Relaxed structures from a DFT study of Mg on Au's site at the 1/2⟨110⟩ 60° dislocation in Au (Fm-3m)

They can include metastable forms and reference structures, such as a clean host or a free molecule. Learned potentials proposed many of the starting structures, and made any amorphous part.

The defect in the dipole's cell (Au629Mg), relaxed in PBEsol with the first 426 atoms held:
630
Lattice="43.9403 0 -0.7218 1.2405 28.2963 0.7132 0 0 8.6613" pbc="T T T"
Au 30.898 0.944 -0.379
Au 36.045 0.956 -0.277
Au 27.482 3.318 -0.309
Au 32.586 3.256 -0.284
Au 22.343 3.484 -0.265
Au 42.462 10.467 -0.264
Au 44.093 12.923 -0.321
Au 37.706 3.279 -0.156
Au 29.203 5.614 -0.243
Au 34.266 5.583 -0.192
Au 24.117 5.735 -0.234
Au 30.933 7.942 -0.177
Au 25.957 8.037 -0.189
Au 40.888 8.031 -0.162
Au 37.557 10.347 -0.157
Au 39.202 12.779 -0.186
Au 40.848 15.215 -0.201
Au 42.473 17.647 -0.219
Au 41.219 1.049 -0.068
Au 39.33 5.637 -0.109
Au 35.922 7.942 -0.146
Au 32.637 10.303 -0.128
Au 27.719 10.375 -0.126
Au 29.42 12.727 -0.066
Au 34.316 12.698 -0.105
Au 35.974 15.122 -0.09
Au 37.597 17.567 -0.061
Au 42.842 3.41 -0.025
Au 31.095 15.093 -0.016
Au 32.749 17.485 0.031
Au 39.181 20.022 -0.03
Au 34.386 19.933 0.081
Au 32.21 22.332 0.143
Au 37.485 22.38 0.122
Au 33.931 24.628 0.185
Au 3.418 10.666 0.269
Au 39.146 24.696 0.317
Au 30.442 26.945 0.264
Au 35.608 26.94 0.29
Au 1.867 8.208 0.388
Au 1.799 15.387 0.369
Au 40.818 26.998 0.543
Au 42.774 22.468 0.58
Au 0.494 5.775 0.713
Au 44.384 24.811 0.692
Au 2.457 1.239 0.805
Au 4.097 3.591 0.917
Au 33.466 0.942 1.093
Au 28.332 0.979 1.065
Au 7.662 1.351 1.085
Au 30.035 3.273 1.136
Au 35.143 3.259 1.212
Au 24.919 3.391 1.15
Au 19.751 3.582 1.217
Au 31.735 5.588 1.218
Au 26.666 5.664 1.198
Au 21.545 5.822 1.233
Au 5.761 5.899 1.224
Au 43.357 8.107 1.224
Au 40.011 10.398 1.245
Au 41.647 12.837 1.196
Au 43.294 15.285 1.17
Au 38.634 0.983 1.28
Au 9.334 3.659 1.262
Au 14.542 3.7 1.284
Au 36.798 5.597 1.295
Au 16.305 5.97 1.303
Au 33.429 7.931 1.283
Au 28.44 7.978 1.257
Au 38.409 7.977 1.301
Au 23.492 8.119 1.263
Au 18.646 8.322 1.307
Au 30.175 10.324 1.317
Au 35.1 10.313 1.308
Au 36.76 12.731 1.304
Au 38.409 15.168 1.304
Au 40.026 17.601 1.315
Au 41.597 20.023 1.274
Au 43.805 1.14 1.448
Au 40.27 3.332 1.357
Au 41.872 5.698 1.374
Au 11.007 5.981 1.366
Au 9.122 8.33 1.445
Au 13.89 8.419 1.369
Au 31.869 12.694 1.362
Au 33.537 15.089 1.395
Au 35.174 17.517 1.433
Au 10.721 10.801 1.496
Au 36.775 19.988 1.486
Au 4.005 22.616 1.545
Au 2.067 27.171 1.468
Au 5.866 10.718 1.619
Au 7.485 13.149 1.627
Au 9.132 15.587 1.625
Au 32.012 19.907 1.557
Au 7.477 20.34 1.625
Au 34.857 22.341 1.558
Au 31.326 24.63 1.641
Au 5.604 24.982 1.56
Au 7.237 27.334 1.633
Au 4.296 8.295 1.67
Au 4.246 15.476 1.737
Au 5.88 17.917 1.686
Au 2.531 20.204 1.712
Au 40.108 22.419 1.679
Au 36.535 24.66 1.654
Au 33.023 26.926 1.703
Au 0.971 10.565 1.813
Au 2.598 13.026 1.765
Au 0.98 17.745 1.847
Au 38.207 26.967 1.826
Au 41.772 24.726 1.986
Au 43.414 27.073 2.108
Au 1.488 3.501 2.22
Au 3.093 5.848 2.314
Au 5.052 1.319 2.366
Au 30.898 0.944 2.508
Au 36.045 0.956 2.61
Au 10.262 1.38 2.627
Au 27.482 3.318 2.578
Au 32.586 3.256 2.603
Au 22.343 3.484 2.622
Au 6.723 3.623 2.591
Au 29.203 5.614 2.644
Au 42.462 10.467 2.623
Au 44.093 12.923 2.566
Au 44.024 20.101 2.555
Au 37.706 3.279 2.731
Au 11.938 3.695 2.737
Au 17.148 3.66 2.698
Au 34.266 5.583 2.695
Au 24.117 5.735 2.653
Au 18.942 5.908 2.709
Au 30.933 7.942 2.711
Au 35.922 7.942 2.741
Au 25.957 8.037 2.698
Au 40.888 8.031 2.725
Au 21.054 8.219 2.725
Au 37.557 10.347 2.73
Au 39.202 12.779 2.701
Au 40.848 15.215 2.687
Au 42.473 17.647 2.668
Au 41.219 1.049 2.819
Au 39.33 5.637 2.779
Au 8.383 5.939 2.796
Au 13.651 5.997 2.784
Au 11.514 8.386 2.846
Au 16.263 8.397 2.781
Au 32.637 10.303 2.759
Au 27.719 10.375 2.761
Au 29.42 12.727 2.821
Au 34.316 12.698 2.782
Au 35.974 15.122 2.797
Au 37.597 17.567 2.826
Au 42.842 3.41 2.863
Au 13.146 10.839 2.897
Au 31.095 15.093 2.871
Au 32.749 17.485 2.918
Au 39.181 20.022 2.857
Au 1.439 22.538 2.922
Au 3.031 24.902 2.941
Au 6.713 8.3 2.967
Au 8.297 10.752 2.992
Au 9.92 13.196 3.019
Au 34.386 19.933 2.969
Au 32.21 22.332 3.03
Au 37.485 22.38 3.009
Au 6.548 22.679 3.028
Au 4.653 27.264 2.984
Au 5.044 13.1 3.134
Au 6.69 15.538 3.118
Au 8.333 17.971 3.086
Au 4.998 20.283 3.091
Au 33.931 24.628 3.072
Au 8.168 25.039 3.072
Au 3.418 10.666 3.156
Au 3.428 17.845 3.199
Au 39.146 24.696 3.204
Au 30.442 26.945 3.151
Au 35.608 26.94 3.177
Au 9.827 27.364 3.191
Au 1.867 8.208 3.275
Au 1.799 15.387 3.256
Au 40.818 26.998 3.43
Au 42.774 22.468 3.467
Au 0.494 5.775 3.6
Au 44.384 24.811 3.579
Au 2.457 1.239 3.692
Au 4.097 3.591 3.804
Au 33.466 0.942 3.98
Au 28.332 0.979 3.952
Au 7.662 1.351 3.972
Au 30.035 3.273 4.023
Au 24.919 3.391 4.037
Au 35.143 3.259 4.099
Au 19.751 3.582 4.104
Au 9.334 3.659 4.149
Au 31.735 5.588 4.105
Au 26.666 5.664 4.085
Au 21.545 5.822 4.12
Au 5.761 5.899 4.111
Au 28.44 7.978 4.144
Au 43.357 8.107 4.111
Au 40.011 10.398 4.132
Au 41.647 12.837 4.083
Au 43.294 15.285 4.057
Au 38.634 0.983 4.167
Au 40.27 3.332 4.244
Au 14.542 3.7 4.171
Au 36.798 5.597 4.182
Au 16.305 5.97 4.191
Au 33.429 7.931 4.17
Au 38.409 7.977 4.188
Au 23.492 8.119 4.15
Au 18.646 8.322 4.194
Au 30.175 10.324 4.204
Au 35.1 10.313 4.195
Au 31.869 12.694 4.249
Au 36.76 12.731 4.191
Au 38.409 15.168 4.191
Au 40.026 17.601 4.202
Au 41.597 20.023 4.161
Au 43.805 1.14 4.335
Au 41.872 5.698 4.261
Au 11.007 5.981 4.253
Au 9.122 8.33 4.332
Au 13.89 8.419 4.257
Au 33.537 15.089 4.282
Au 35.174 17.517 4.32
Au 10.721 10.801 4.383
Au 32.012 19.907 4.444
Au 36.775 19.988 4.373
Au 34.857 22.341 4.445
Au 4.005 22.616 4.433
Au 5.604 24.982 4.447
Au 2.067 27.171 4.355
Au 5.866 10.718 4.506
Au 7.485 13.149 4.514
Au 9.132 15.587 4.512
Au 7.477 20.34 4.512
Au 31.326 24.63 4.528
Au 36.535 24.66 4.541
Au 7.237 27.334 4.52
Au 4.296 8.295 4.557
Au 4.246 15.476 4.624
Au 5.88 17.917 4.573
Au 2.531 20.204 4.599
Au 40.108 22.419 4.566
Au 33.023 26.926 4.59
Au 0.971 10.565 4.7
Au 2.598 13.026 4.652
Au 0.98 17.745 4.734
Au 38.207 26.968 4.713
Au 41.772 24.726 4.873
Au 43.414 27.073 4.996
Au 1.488 3.501 5.107
Au 3.093 5.848 5.201
Au 5.052 1.319 5.253
Au 30.898 0.944 5.395
Au 44.024 20.101 5.442
Au 36.045 0.956 5.497
Au 10.262 1.38 5.514
Au 27.482 3.318 5.465
Au 32.586 3.256 5.49
Au 22.343 3.484 5.51
Au 6.723 3.623 5.478
Au 29.203 5.614 5.531
Au 24.117 5.735 5.54
Au 42.462 10.467 5.51
Au 44.093 12.923 5.453
Au 37.706 3.279 5.618
Au 11.938 3.695 5.624
Au 17.148 3.66 5.586
Au 34.266 5.583 5.582
Au 18.942 5.908 5.596
Au 30.933 7.942 5.598
Au 35.922 7.942 5.628
Au 25.957 8.037 5.586
Au 40.888 8.031 5.612
Au 21.054 8.219 5.612
Au 32.637 10.303 5.647
Au 37.557 10.347 5.617
Au 27.719 10.375 5.648
Au 39.202 12.779 5.588
Au 40.848 15.215 5.574
Au 42.473 17.647 5.555
Au 41.219 1.049 5.706
Au 39.33 5.637 5.666
Au 8.383 5.94 5.683
Au 13.651 5.997 5.671
Au 11.514 8.386 5.733
Au 16.263 8.397 5.668
Au 29.42 12.727 5.709
Au 34.316 12.698 5.669
Au 35.974 15.122 5.685
Au 37.597 17.567 5.713
Au 39.181 20.022 5.744
Au 42.842 3.41 5.75
Au 13.145 10.839 5.784
Au 31.095 15.093 5.758
Au 32.749 17.485 5.805
Au 1.439 22.538 5.809
Au 3.031 24.902 5.828
Au 6.713 8.3 5.855
Au 8.297 10.752 5.879
Au 9.92 13.196 5.906
Au 34.386 19.933 5.856
Au 32.21 22.332 5.917
Au 37.485 22.38 5.896
Au 6.548 22.679 5.916
Au 4.653 27.264 5.871
Au 3.418 10.666 6.043
Au 5.044 13.1 6.021
Au 6.69 15.538 6.005
Au 8.333 17.971 5.973
Au 4.998 20.283 5.978
Au 33.931 24.628 5.959
Au 8.168 25.039 5.959
Au 30.442 26.945 6.038
Au 1.799 15.387 6.143
Au 3.428 17.845 6.086
Au 39.146 24.696 6.091
Au 35.608 26.94 6.064
Au 9.827 27.364 6.078
Au 1.867 8.208 6.162
Au 40.818 26.998 6.317
Au 42.774 22.468 6.354
Au 0.494 5.775 6.487
Au 44.384 24.811 6.466
Au 2.457 1.239 6.579
Au 4.097 3.591 6.692
Au 28.332 0.979 6.839
Au 33.466 0.942 6.867
Au 7.662 1.351 6.859
Au 30.035 3.273 6.91
Au 24.919 3.391 6.925
Au 43.294 15.285 6.944
Au 35.143 3.259 6.987
Au 19.751 3.582 6.991
Au 9.334 3.659 7.037
Au 31.735 5.588 6.992
Au 26.666 5.664 6.973
Au 21.545 5.822 7.007
Au 5.761 5.899 6.998
Au 28.44 7.978 7.031
Au 23.492 8.119 7.038
Au 43.357 8.107 6.999
Au 40.011 10.398 7.019
Au 41.647 12.837 6.971
Au 41.597 20.023 7.048
Au 38.634 0.983 7.053
Au 40.27 3.332 7.131
Au 14.542 3.7 7.058
Au 36.798 5.597 7.069
Au 41.872 5.698 7.149
Au 11.007 5.981 7.14
Au 16.305 5.97 7.078
Au 33.429 7.931 7.057
Au 38.409 7.977 7.075
Au 18.646 8.322 7.081
Au 13.89 8.419 7.144
Au 30.175 10.324 7.091
Au 35.1 10.313 7.083
Au 31.869 12.694 7.136
Au 36.76 12.731 7.079
Au 38.409 15.168 7.079
Au 40.026 17.601 7.09
Au 43.805 1.14 7.223
Au 9.122 8.33 7.219
Au 33.537 15.089 7.17
Au 35.174 17.517 7.208
Au 2.067 27.171 7.242
Au 10.721 10.801 7.27
Au 32.012 19.907 7.332
Au 36.775 19.988 7.26
Au 34.857 22.341 7.333
Au 4.005 22.616 7.32
Au 5.604 24.982 7.334
Au 4.296 8.295 7.444
Au 5.866 10.718 7.393
Au 7.485 13.149 7.402
Au 9.132 15.587 7.399
Au 7.477 20.34 7.399
Au 31.326 24.63 7.415
Au 36.535 24.66 7.429
Au 7.237 27.334 7.407
Au 2.598 13.026 7.539
Au 4.246 15.476 7.511
Au 5.88 17.917 7.461
Au 2.531 20.204 7.486
Au 40.108 22.419 7.454
Au 33.023 26.926 7.478
Au 0.971 10.565 7.586
Au 0.98 17.745 7.621
Au 38.207 26.967 7.601
Au 41.772 24.726 7.76
Au 43.414 27.073 7.883
Au 1.488 3.502 7.994
Au 5.052 1.319 8.14
Au 3.093 5.848 8.088
Au 44.024 20.101 8.33
Au 10.262 1.38 8.401
Au 6.723 3.623 8.365
Au 11.938 3.695 8.511
Au 17.148 3.66 8.472
Au 18.942 5.908 8.483
Au 21.054 8.219 8.499
Au 8.383 5.939 8.569
Au 13.651 5.997 8.558
Au 11.514 8.386 8.62
Au 16.263 8.397 8.555
Au 6.713 8.3 8.741
Au 13.146 10.839 8.671
Au 1.439 22.538 8.695
Au 3.031 24.902 8.715
Au 8.297 10.752 8.766
Au 9.92 13.196 8.793
Au 6.548 22.679 8.802
Au 8.168 25.039 8.846
Au 4.653 27.264 8.757
Au 5.044 13.1 8.908
Au 6.69 15.538 8.892
Au 8.333 17.971 8.86
Au 4.998 20.283 8.865
Au 3.428 17.845 8.973
Au 9.827 27.364 8.965
Au 25.764 1.05 -0.358
Au 20.598 1.246 -0.286
Au 24.541 12.894 -0.036
Au 26.215 15.232 0.035
Au 21.351 15.455 0.076
Au 27.897 17.573 0.099
Au 23.052 17.79 0.146
Au 29.638 19.94 0.146
Au 24.839 20.13 0.201
Mg 19.928 20.293 0.221
Au 26.922 22.435 0.218
Au 28.718 24.679 0.229
Au 21.739 22.591 0.27
Au 23.529 24.863 0.303
Au 25.275 27.102 0.325
Au 20.11 27.293 0.397
Au 23.182 1.143 1.118
Au 18.013 1.335 1.193
Au 12.848 1.4 1.218
Au 25.275 10.454 1.323
Au 20.419 10.669 1.357
Au 15.573 10.831 1.417
Au 26.977 12.797 1.392
Au 22.109 13.006 1.427
Au 12.357 13.235 1.534
Au 17.24 13.199 1.472
Au 28.652 15.142 1.455
Au 23.784 15.342 1.5
Au 18.918 15.551 1.532
Au 30.322 17.502 1.511
Au 14.024 15.635 1.565
Au 25.476 17.68 1.569
Au 20.618 17.904 1.598
Au 10.79 18.008 1.618
Au 15.717 18.011 1.607
Au 27.252 20.023 1.619
Au 12.456 20.394 1.639
Au 29.555 22.366 1.624
Au 9.081 22.723 1.625
Au 22.382 20.219 1.652
Au 17.46 20.359 1.656
Au 24.317 22.519 1.69
Au 14.146 22.738 1.703
Au 19.213 22.657 1.712
Au 26.114 24.761 1.71
Au 10.732 25.063 1.705
Au 27.857 27.005 1.733
Au 20.95 24.947 1.773
Au 15.843 25.058 1.785
Au 22.686 27.199 1.808
Au 12.407 27.381 1.825
Au 17.541 27.357 1.858
Au 25.762 1.048 2.529
Au 20.598 1.246 2.601
Au 15.428 1.391 2.658
Au 22.843 10.554 2.779
Au 17.997 10.771 2.828
Au 24.541 12.893 2.851
Au 19.677 13.114 2.892
Au 14.798 13.239 2.943
Au 26.216 15.232 2.922
Au 21.356 15.442 2.966
Au 11.576 15.624 3.033
Au 16.474 15.612 2.991
Au 27.898 17.573 2.986
Au 23.052 17.789 3.034
Au 29.642 19.94 3.03
Au 13.253 18.023 3.053
Au 18.174 17.966 3.052
Au 24.847 20.128 3.091
Au 19.931 20.3 3.086
Au 9.96 20.378 3.068
Au 14.943 20.388 3.102
Au 26.92 22.434 3.104
Au 11.612 22.741 3.112
Au 28.717 24.678 3.116
Au 21.755 22.601 3.159
Au 16.676 22.717 3.163
Au 23.523 24.858 3.19
Au 18.389 25.025 3.235
Au 13.29 25.069 3.203
Au 25.27 27.098 3.213
Au 20.11 27.293 3.284
Au 14.975 27.385 3.3
Au 23.182 1.143 4.005
Au 18.014 1.335 4.081
Au 12.847 1.401 4.105
Au 25.275 10.453 4.211
Au 20.418 10.668 4.245
Au 15.572 10.832 4.304
Au 26.977 12.796 4.279
Au 22.112 12.994 4.315
Au 28.653 15.142 4.342
Au 12.357 13.235 4.421
Au 17.24 13.2 4.359
Au 23.786 15.339 4.388
Au 18.919 15.548 4.421
Au 30.322 17.503 4.398
Au 14.025 15.636 4.452
Au 25.476 17.679 4.456
Au 20.621 17.892 4.491
Au 10.79 18.007 4.506
Au 15.717 18.012 4.495
Au 27.265 20.024 4.505
Au 22.397 20.219 4.548
Au 12.443 20.394 4.527
Au 29.553 22.365 4.511
Au 9.079 22.723 4.512
Au 17.448 20.361 4.551
Au 24.322 22.519 4.58
Au 14.144 22.74 4.59
Au 19.207 22.671 4.608
Au 26.114 24.762 4.597
Au 10.731 25.063 4.592
Au 27.857 27.006 4.62
Au 20.948 24.948 4.661
Au 15.84 25.059 4.672
Au 22.686 27.199 4.695
Au 12.407 27.381 4.712
Au 17.536 27.368 4.745
Au 25.762 1.048 5.415
Au 20.598 1.246 5.488
Au 15.428 1.39 5.549
Au 22.843 10.552 5.669
Au 17.997 10.771 5.715
Au 24.541 12.893 5.739
Au 19.677 13.114 5.779
Au 14.798 13.239 5.83
Au 26.216 15.232 5.81
Au 21.355 15.446 5.846
Au 11.576 15.624 5.92
Au 16.474 15.612 5.879
Au 27.898 17.573 5.873
Au 23.052 17.791 5.921
Au 13.253 18.023 5.94
Au 18.175 17.968 5.937
Au 29.642 19.941 5.922
Au 24.849 20.128 5.97
Au 19.93 20.306 6.021
Au 9.96 20.378 5.959
Au 14.945 20.388 5.981
Au 26.921 22.434 5.992
Au 21.756 22.603 6.044
Au 11.612 22.741 5.999
Au 28.718 24.678 6.002
Au 16.677 22.719 6.05
Au 23.524 24.859 6.078
Au 18.389 25.026 6.114
Au 13.29 25.069 6.091
Au 25.27 27.098 6.099
Au 20.11 27.292 6.172
Au 14.975 27.385 6.188
Au 23.183 1.143 6.892
Au 18.013 1.334 6.968
Au 12.848 1.4 6.992
Au 25.275 10.454 7.098
Au 20.419 10.669 7.132
Au 15.573 10.832 7.191
Au 26.977 12.797 7.167
Au 22.109 13.005 7.201
Au 17.24 13.199 7.246
Au 28.653 15.143 7.229
Au 12.357 13.235 7.307
Au 23.783 15.342 7.274
Au 14.025 15.636 7.339
Au 18.918 15.551 7.31
Au 30.322 17.502 7.285
Au 25.476 17.68 7.343
Au 20.618 17.903 7.383
Au 10.79 18.008 7.393
Au 15.719 18.012 7.384
Au 27.253 20.023 7.394
Au 22.385 20.224 7.445
Au 12.456 20.394 7.414
Au 17.46 20.363 7.447
Au 29.555 22.366 7.399
Au 9.081 22.724 7.4
Au 24.321 22.521 7.468
Au 14.146 22.738 7.476
Au 19.215 22.656 7.505
Au 26.115 24.762 7.484
Au 20.95 24.947 7.55
Au 10.732 25.063 7.479
Au 27.858 27.006 7.506
Au 15.842 25.058 7.559
Au 22.686 27.2 7.582
Au 12.407 27.381 7.599
Au 17.541 27.356 7.633
Au 15.43 1.387 8.434
Au 22.843 10.557 8.554
Au 17.997 10.771 8.602
Au 19.677 13.115 8.666
Au 14.796 13.235 8.717
Au 11.576 15.624 8.807
Au 16.47 15.605 8.766
Au 13.252 18.022 8.826
Au 18.182 17.981 8.827
Au 9.964 20.379 8.844
Au 14.955 20.386 8.873
Au 11.613 22.741 8.886
Au 16.676 22.719 8.938
Au 18.396 25.016 9.005
Au 13.291 25.069 8.978
Au 14.976 27.384 9.074

The defect in the perfect supercell (Au242Mg), relaxed in PBEsol with the first 39 atoms held:
243
Lattice="22.5026 0 1.4436 12.5015 21.2157 1.4436 0 0 8.6613" pbc="T T T"
Au 7.501 7.072 1.444
Au 9.168 9.429 1.444
Au 8.334 4.715 2.887
Au 10.001 7.072 2.887
Au 6.667 9.429 2.887
Au 11.668 9.429 2.887
Au 26.67 9.429 2.887
Au 18.336 11.787 2.887
Au 23.336 11.787 2.887
Au 20.002 14.144 2.887
Au 21.669 16.501 2.887
Au 7.501 7.072 4.331
Au 9.168 9.429 4.331
Au 20.836 11.787 4.331
Au 22.503 14.144 4.331
Au 8.334 4.715 5.774
Au 10.001 7.072 5.774
Au 6.667 9.429 5.774
Au 11.668 9.429 5.774
Au 26.67 9.429 5.774
Au 18.336 11.787 5.774
Au 23.336 11.787 5.774
Au 20.002 14.144 5.774
Au 21.669 16.501 5.774
Au 7.501 7.072 7.218
Au 9.168 9.429 7.218
Au 20.836 11.787 7.218
Au 22.503 14.144 7.218
Au 8.334 4.715 8.661
Au 10.001 7.072 8.661
Au 6.667 9.429 8.661
Au 11.668 9.429 8.661
Au 26.67 9.429 8.661
Au 18.336 11.787 8.661
Au 23.336 11.787 8.661
Au 20.002 14.144 8.661
Au 21.669 16.501 8.661
Au 20.836 11.787 10.105
Au 22.503 14.144 10.105
Au 2.508 0 1.448
Au 7.503 0 1.44
Au 12.501 0 1.444
Au 17.516 0.001 1.436
Au 19.174 2.342 1.433
Au 4.166 2.357 1.443
Au 9.168 2.358 1.444
Au 14.17 2.356 1.444
Au 5.833 4.714 1.444
Au 10.835 4.714 1.443
Au 15.838 4.713 1.444
Au 12.502 7.071 1.443
Au 17.503 7.072 1.442
Au 14.169 9.428 1.443
Au 10.834 11.787 1.443
Au 15.835 11.788 1.443
Au 12.5 14.145 1.443
Au 14.166 16.503 1.444
Au 5.013 0 2.887
Au 9.998 0 2.885
Au 14.994 0 2.891
Au 20.004 0 2.861
Au 1.665 2.353 2.886
Au 6.667 2.358 2.887
Au 11.667 2.357 2.887
Au 16.671 2.356 2.885
Au 21.666 2.353 2.887
Au 3.33 4.713 2.887
Au 13.335 4.713 2.886
Au 18.334 4.722 2.89
Au 23.334 4.711 2.886
Au 5 7.071 2.887
Au 15.002 7.072 2.887
Au 20.003 7.071 2.886
Au 25.002 7.071 2.887
Au 16.668 9.432 2.885
Au 21.669 9.429 2.887
Au 8.334 11.787 2.887
Au 13.335 11.784 2.885
Au 28.337 11.787 2.887
Au 10 14.144 2.887
Au 15.002 14.144 2.887
Au 25.004 14.144 2.887
Au 30.004 14.146 2.887
Au 11.67 16.494 2.892
Au 16.667 16.503 2.887
Au 26.672 16.502 2.887
Au 31.672 16.505 2.885
Au 13.333 18.86 2.886
Au 18.335 18.859 2.887
Au 23.337 18.858 2.886
Au 28.341 18.861 2.886
Au 33.332 18.873 2.88
Au 2.508 -0.001 4.326
Au 7.504 0 4.332
Au 12.488 0 4.33
Au 17.504 0.005 4.33
Au 4.166 2.357 4.331
Au 9.166 2.358 4.331
Au 14.169 2.357 4.33
Au 19.165 2.354 4.33
Au 5.833 4.714 4.33
Au 10.835 4.714 4.33
Au 15.835 4.715 4.33
Au 20.832 4.711 4.33
Au 12.502 7.071 4.33
Au 17.498 7.083 4.33
Au 22.502 7.068 4.33
Au 14.168 9.43 4.331
Au 19.17 9.43 4.33
Au 24.169 9.428 4.331
Au 10.834 11.786 4.331
Au 15.835 11.786 4.33
Au 25.836 11.787 4.331
Au 12.505 14.133 4.33
Au 17.502 14.145 4.331
Au 27.504 14.145 4.33
Au 14.168 16.501 4.331
Au 19.168 16.502 4.33
Au 24.171 16.502 4.331
Au 29.173 16.505 4.33
Au 15.834 18.859 4.331
Au 20.837 18.858 4.33
Au 25.838 18.858 4.33
Au 30.839 18.862 4.333
Au 12.499 21.211 4.33
Au 5 0 5.774
Au 9.999 0 5.777
Au 14.994 0 5.77
Au 20 0 5.799
Au 1.662 2.354 5.775
Au 6.667 2.358 5.775
Au 11.668 2.357 5.774
Au 16.67 2.356 5.775
Au 21.667 2.353 5.771
Au 3.332 4.713 5.774
Au 13.336 4.713 5.774
Au 18.333 4.722 5.769
Au 23.333 4.711 5.775
Au 5 7.07 5.774
Au 15.001 7.072 5.774
Au 20.003 7.071 5.774
Au 25.002 7.07 5.774
Au 16.668 9.432 5.777
Au 21.669 9.428 5.774
Au 8.334 11.787 5.774
Au 13.335 11.784 5.776
Au 28.337 11.788 5.774
Au 10 14.144 5.774
Au 15.002 14.144 5.774
Au 25.004 14.145 5.774
Au 30.004 14.147 5.774
Au 11.67 16.494 5.771
Au 16.668 16.502 5.775
Au 26.673 16.502 5.774
Au 31.673 16.505 5.774
Au 13.332 18.86 5.775
Au 18.336 18.858 5.774
Au 23.337 18.857 5.774
Au 28.338 18.863 5.775
Au 33.34 18.861 5.775
Au 2.497 0.002 7.217
Au 7.498 0 7.218
Au 12.503 -0.001 7.218
Au 17.515 0.002 7.226
Au 22.488 -0.001 7.225
Au 19.174 2.343 7.224
Au 4.165 2.357 7.218
Au 9.168 2.358 7.218
Au 14.169 2.356 7.217
Au 5.833 4.714 7.218
Au 10.835 4.714 7.218
Au 15.837 4.713 7.217
Au 20.834 4.71 7.219
Au 12.502 7.071 7.218
Au 17.503 7.07 7.218
Au 22.502 7.07 7.217
Au 14.169 9.428 7.218
Au 19.169 9.429 7.218
Au 24.168 9.428 7.217
Au 10.834 11.786 7.218
Au 15.835 11.788 7.218
Au 25.836 11.786 7.218
Au 12.5 14.144 7.219
Au 17.501 14.145 7.218
Au 27.504 14.145 7.218
Au 14.165 16.502 7.217
Au 19.168 16.502 7.218
Au 24.171 16.502 7.217
Au 29.172 16.505 7.219
Au 15.834 18.86 7.217
Au 20.836 18.858 7.217
Au 25.837 18.858 7.218
Au 30.839 18.862 7.218
Au 4.998 0 8.661
Au 10.004 0 8.66
Au 15.005 -0.002 8.662
Mg 20.002 0 8.661
Au 21.656 2.338 8.66
Au 1.663 2.355 8.659
Au 6.668 2.358 8.661
Au 11.668 2.357 8.662
Au 16.669 2.356 8.66
Au 3.332 4.713 8.662
Au 13.337 4.713 8.661
Au 18.339 4.71 8.661
Au 23.339 4.718 8.661
Au 5 7.07 8.662
Au 15.002 7.07 8.661
Au 20.003 7.072 8.661
Au 25.006 7.075 8.661
Au 16.669 9.429 8.661
Au 21.669 9.429 8.661
Au 8.334 11.787 8.662
Au 13.334 11.787 8.661
Au 28.337 11.787 8.661
Au 10 14.144 8.661
Au 15.001 14.146 8.661
Au 25.003 14.145 8.661
Au 30.004 14.146 8.661
Au 11.664 16.505 8.661
Au 16.666 16.503 8.661
Au 26.671 16.502 8.661
Au 31.67 16.506 8.664
Au 13.334 18.859 8.662
Au 18.335 18.858 8.661
Au 23.336 18.857 8.661
Au 28.34 18.86 8.662
Au 33.331 18.874 8.671
Au 22.49 -0.002 10.095
Au 20.835 4.709 10.102
Au 22.502 7.069 10.105
Au 19.17 9.43 10.104
Au 24.168 9.427 10.105
Au 25.834 11.783 10.104
Au 17.502 14.145 10.105
Au 27.5 14.139 10.104
Au 19.168 16.502 10.104
Au 24.171 16.501 10.105
Au 29.167 16.497 10.105
Au 15.834 18.86 10.105
Au 20.835 18.858 10.104
Au 25.838 18.858 10.105
Au 30.849 18.877 10.105
